First-principles data

Q: What does r²SCAN+rVV10 give for PtMnS4 in P2/m (remark: not the ground state)?
A: The average nearest-neighbor distance at the 3-coordinate S site is 2.370 angstrom.

Q: What does DFT-HSE06 give for trigonal RbAu3S2 in No. 164 (on the lattice of RbAu3Se2) (remark: doubtful: two programs disagree under PBEsol)?
A: The average nearest-neighbor distance at the 3-coordinate S site is 2.326 angstrom.